DFT results

crystal  symmetry  theory  result
SrHfNb2O8  C2/m  DFT-PBEsol  ⟨ε∞⟩ 3.607; long-wavelength index of refraction (isotropic average) 1.899
Cd2PbZnSTe3  Amm2  PET-OMat-S (machine-learned potential)  lowest zone-centre optic mode frequency (negative when imaginary) -42.30 cm^-1